{"compound": "NbIr2Cu", "space_group": "P4/mmm", "method": "r2SCAN", "lowest zone-center optical phonon frequency (negative if imaginary) [1/cm]": 82.05}
{"compound": "Pb2CdSnTe4", "space_group": "R-3m, rhombohedral", "method": "rSCAN", "remark": "doubtful: it includes the strain energy of another functional's geometry", "formation enthalpy [eV per atom]": -0.4}
{"compound": "Ga2B4As3Bi3", "space_group": "P3m1", "method": "HSE06", "remark": "doubtful: it includes the strain energy of another functional's geometry", "formation enthalpy [eV per atom]": 0.3}
{"compound": "PtAg3", "space_group": "Pm-3m, cubic", "system": "uniaxial [001] strain of +2%", "method": "MACE-MPA-0 (machine-learned potential)", "remark": "without LO-TO splitting", "maximum zone-center phonon frequency (no LO-TO splitting) [1/cm]": 161}